crystal  system  method  remark  ΔE_ads before reaction (negative if bound) [eV]  reaction energy ΔE, separated reactants → product [eV]
H-covered Si(111) surface, apart from the reacting sites  reaction SiH3CH3(g) → SiH3* + CH3* (dissociative adsorption) at two neighbouring top atoms (bare Si and bare Si), A = 1.15 nm² per surface cell  r2SCAN+rVV10  not checked against measurements  -0.29  -2.54